We ran DD-r2SCAN on the point defect Os_Hf in monoclinic HfO₂ (P2₁/c) (total magnetic moment 3 μB for q = +1 and 2 μB for q = 0) and found that its configuration-coordinate difference ΔQ between the q = +1 and q = 0 equilibrium geometries is 1.61 amu^½ Å and its largest single-atom relaxation between charge states +1 and 0 is 0.13 angstrom.
We ran DD-r2SCAN on the point defect Taᵢ in diamond cubic Si (total magnetic moment 3 μB for q = +2 and 2 μB for q = +1) (remark: the spin is unsure) and found that its configuration-coordinate difference ΔQ between the q = +2 and q = +1 equilibrium geometries is 0.89 amu^½ Å and its largest single-atom relaxation between charge states +2 and +1 is 0.05 angstrom.
When the point defect V_Ga in monoclinic Ga₂O₃ (Ga site surrounded by 4 O atoms averaging 1.84 Å away, m_tot(q = 0) = 1 μB, m_tot(q = -1) = 2 μB, q = 0 not in its ground-state configuration) is calculated with HSE (remark: one charge is never the lowest (negative U); may be a broken-symmetry spin state), the configuration-coordinate difference ΔQ between the q = 0 and q = -1 equilibrium geometries is 2.61 amu^½ Å and the largest single-atom relaxation between charge states 0 and -1 is 0.23 angstrom.
We ran r²SCAN on the As_Si–V_O complex in α-quartz SiO₂ (spin magnetic moments of 0 and 1 μB in charge states +1 and 0, respectively, metastable in charge state +1) and found that its configuration-coordinate difference ΔQ between the q = +1 and q = 0 equilibrium geometries is 6.25 amu^½ Å and its largest single-atom relaxation between charge states +1 and 0 is 0.54 angstrom.